{"compound": "MgAuCu2", "space_group": "I-4m2", "method": "r2SCAN", "room-temperature resistivity [micro-ohm cm]": 4}
{"compound": "Rb2BaMgSb2", "space_group": "P-4m2", "method": "PBEsol", "harmonic mean of the directional hole effective masses [m0]": 2.186, "VRH shear modulus G [GPa]": 8.06, "isotropic Young's modulus in the Voigt–Reuss–Hill (VRH) scheme [GPa]": 21.02, "stiffness matrix element C11 [GPa]": 30.16, "stiffness matrix element C12 [GPa]": 13.23}
{"compound": "tetragonal Pb7Se8Sn", "space_group": "P4/mmm, tetragonal", "system": "on the lattice of Pb7SnS8", "method": "r2SCAN0", "remark": "doubtful: the k-mesh, or the interpolation on it, may be too coarse", "calculated band gap Eg [eV]": 0.7}
{"compound": "monoclinic BiLu2O8P", "space_group": "C2, monoclinic", "method": "HISS", "calculated Eg^dir [eV]": 4.062}
{"compound": "AlB2-type BaGa2", "space_group": "P6/mmm", "method": "PBEsol", "phonon-limited basal-plane resistivity at 300 K [micro-ohm cm]": 100.6, "phonon resistivity ρph parallel to c at T = 300 K [micro-ohm cm]": 229.0, "dimensionless electron–phonon coupling λel-ph": 0.684, "electron MFP at 300 K [nm]": 2.691}
{"compound": "rhombohedral magnesium cyanamide", "space_group": "R-3m, rhombohedral", "system": "+2.25% shear strain between [11-20] and [1-100]", "method": "PBEsol", "static relative permittivity": 8}
{"compound": "cubic CuMgScZn", "space_group": "F-43m, cubic", "method": "N12-SX", "electronic density of states near the Fermi level (within about 0.2 eV) [states/eV per atom]": 0.399, "mean carrier speed at the Fermi energy [10⁵ m/s]": 6.896}
{"compound": "rhombohedral Al3As7B2Ga2", "space_group": "R3m, rhombohedral", "method": "r2SCAN+D3(BJ)", "electron effective mass m* [m0]": 0.12}